Task: estimate the r2SCAN result for CoAsP (space group P2_1/c).
Answer: mean Bader charge (Co) 0.16 e, mean Bader charge (As) 0.02 e and mean Bader charge (P) -0.18 e